DFT results

Calculations on the Pnma LaLuO3(100)/R32 Ga7Te10(01-12) interface with r2SCAN+rVV10 with HSE06 band edges yield a valence offset (film less substrate) of -1.59 eV and a conduction offset (film less substrate) of 3.48 eV.

With r2SCAN+rVV10 with HSE06 band edges, we obtain for P-3m1 HfS2(0001) on P21/c LaVO4(010) a valence offset (film less substrate) of 1.31 eV and a conduction offset (film less substrate) of -1.97 eV.

With r2SCAN+rVV10 with HSE06 band edges, we obtain for P63mc CuI(11-20) on C2/c BiVO4(010) a valence offset (film less substrate) of 2.19 eV and a conduction offset (film less substrate) of 1.64 eV.

Calculations on the P6_3/mmc Zr2N2S(0001)/I4_1/amd ThSiO4(100) interface with r2SCAN+rVV10 with HSE06 band edges yield a valence offset (film less substrate) of 2.66 eV and a conduction offset (film less substrate) of -2.72 eV.

With r2SCAN+rVV10 with HSE06 band edges, we obtain for the F-43m AlAs(110)/P6_3/mmc BN(0001) interface a valence offset (film less substrate) of 1.16 eV and a conduction offset (film less substrate) of -2.38 eV.

Calculations on the Fm-3m BaF2(111)/P6_3/mmc SrCuAs(0001) interface with r2SCAN+rVV10 with HSE06 band edges yield a valence offset (film less substrate) of -8.14 eV and a conduction offset (film less substrate) of 0.175 eV.

With r2SCAN+rVV10 with HSE06 band edges, we obtain for the R-3m CuGaO2(01-12)/P4/nmm SrHCl(001) interface a valence offset (film less substrate) of 1.05 eV and a conduction offset (film less substrate) of -1.55 eV.

Calculations on the Fm-3m CaF2(111)/Cmcm AgCuS(001) interface with r2SCAN+rVV10 with HSE06 band edges yield a valence offset (film less substrate) of -4.75 eV and a conduction offset (film less substrate) of 3.61 eV.

Calculations on the I4/mmm SrO2(001)/Pnma CaSnO3(010) interface with r2SCAN+rVV10 with HSE06 band edges yield a valence offset (film less substrate) of 0.836 eV and a conduction offset (film less substrate) of 1.33 eV.

Calculations on the P2_1/c La2SiO5(100)/Pnnm RuP2(010) interface with r2SCAN+rVV10 with HSE06 band edges yield a valence offset (film less substrate) of -2.68 eV and a conduction offset (film less substrate) of 2.52 eV.

With r2SCAN+rVV10 with HSE06 band edges, we obtain for the F-43m NdPdBi(110)/P3_121 AlAsO4(01-12) interface (remark: 4f levels left out) a valence offset (film less substrate) of 5.03 eV and a conduction offset (film less substrate) of -0.991 eV.

Calculations on the R-3c InBO3(10-11)/Pnna SnWO4(010) interface with r2SCAN+rVV10 with HSE06 band edges yield a valence offset (film less substrate) of -2.21 eV and a conduction offset (film less substrate) of 0.773 eV.

With r2SCAN+rVV10 with HSE06 band edges, we obtain for P-3m1 SnS2(0001) on P-3m1 CaMg2Bi2(0001) a valence offset (film less substrate) of -2.68 eV and a conduction offset (film less substrate) of -0.966 eV.

Calculations on the R-3m RbLuS2(0001)/P-3m1 TiS2(0001) interface with r2SCAN+rVV10 with HSE06 band edges yield a valence offset (film less substrate) of 0.0777 eV and a conduction offset (film less substrate) of 2.70 eV.

With r2SCAN+rVV10 with HSE06 band edges, we obtain for the F-43m InSb(110)/P-4m2 AlGaAs2(112) [zincblende (110)] interface a valence offset (film less substrate) of 0.587 eV and a conduction offset (film less substrate) of -1.07 eV.

Calculations on the I4/mmm CsAuCl3(001)/Fm-3m Ar(100) interface with r2SCAN+rVV10 with HSE06 band edges yield a valence offset (film less substrate) of 5.82 eV and a conduction offset (film less substrate) of -3.76 eV.

With r2SCAN+rVV10 with HSE06 band edges, we obtain for the Fm-3m BaTe(100)/Fd-3m Si(100) interface a valence offset (film less substrate) of -0.841 eV and a conduction offset (film less substrate) of 0.0873 eV.

Calculations on the P4/nmm ThOS(001)/F-43m GaAs(100) interface with r2SCAN+rVV10 with HSE06 band edges yield a valence offset (film less substrate) of -2.01 eV and a conduction offset (film less substrate) of -1.47 eV.

Calculations on the R-3m LaCuO2(11-20)/P2_1/c ZrO2(110) interface, lattice match 2 with r2SCAN+rVV10 with HSE06 band edges yield a valence offset (film less substrate) of 1.17 eV and a conduction offset (film less substrate) of -0.218 eV.

Calculations on the P4/nmm PrOCl(001)/Pm-3m SrTiO3(100) interface with r2SCAN+rVV10 with HSE06 band edges (remark: 4f levels left out) yield a valence offset (film less substrate) of -1.70 eV and a conduction offset (film less substrate) of 0.859 eV.

Calculations on the Pnma MoO3(100)/C2/m Sb2AsS2(20-1) interface with r2SCAN+rVV10 with HSE06 band edges yield a valence offset (film less substrate) of -3.00 eV and a conduction offset (film less substrate) of -0.406 eV.

Calculations on the P2_12_12_1 BaGeO3(001)/P4_2/mnm MgF2(101) interface with r2SCAN+rVV10 with HSE06 band edges yield a valence offset (film less substrate) of 2.21 eV and a conduction offset (film less substrate) of -1.92 eV.

Calculations on the Cmcm BaZnOS(010)/Fd-3m Si(111) interface, lattice match 2 with r2SCAN+rVV10 with HSE06 band edges yield a valence offset (film less substrate) of -2.18 eV and a conduction offset (film less substrate) of 0.0872 eV.

Calculations on the Fm-3m LiF(100)/F-43m GaAs(100) interface with r2SCAN+rVV10 with HSE06 band edges yield a valence offset (film less substrate) of -5.87 eV and a conduction offset (film less substrate) of 4.68 eV.

With r2SCAN+rVV10 with HSE06 band edges, we obtain for the Pm-3m Ca3SnO(110)/P6_3mc CdSe(11-20) interface a valence offset (film less substrate) of 2.03 eV and a conduction offset (film less substrate) of 0.809 eV.

With r2SCAN+rVV10 with HSE06 band edges, we obtain for the Fm-3m LiBr(110)/I-42d CuGaSe2(110) interface a valence offset (film less substrate) of -2.53 eV and a conduction offset (film less substrate) of 2.24 eV.

With r2SCAN+rVV10 with HSE06 band edges, we obtain for Fm-3m NaI(100) on I-42d CuPN2(101) a valence offset (film less substrate) of 0.118 eV and a conduction offset (film less substrate) of 1.30 eV.

With r2SCAN+rVV10 with HSE06 band edges, we obtain for the I-42d ZnSnP2(110)/P-4m2 AlInP2(100) [zincblende (110)] interface a valence offset (film less substrate) of 0.312 eV and a conduction offset (film less substrate) of -0.158 eV.

With r2SCAN+rVV10 with HSE06 band edges, we obtain for the Imma MgB7(011)/F-43m GaSb(110) interface a valence offset (film less substrate) of -0.729 eV and a conduction offset (film less substrate) of 0.809 eV.

Calculations on the Fm-3m PbSe(110)/Fddd Ag2SeO4(011) interface with r2SCAN+rVV10 with HSE06 band edges yield a valence offset (film less substrate) of 1.61 eV and a conduction offset (film less substrate) of -0.115 eV.

With r2SCAN+rVV10 with HSE06 band edges, we obtain for the P-4m2 AlGaAs2(100) [zincblende (110)]/F-43m SiGe(110) interface a valence offset (film less substrate) of -0.665 eV and a conduction offset (film less substrate) of 0.0770 eV.

With r2SCAN+rVV10 with HSE06 band edges, we obtain for the I4/m Ba2CaWO6(101)/Fm-3m HfO2(111) interface a valence offset (film less substrate) of 1.04 eV and a conduction offset (film less substrate) of -0.147 eV.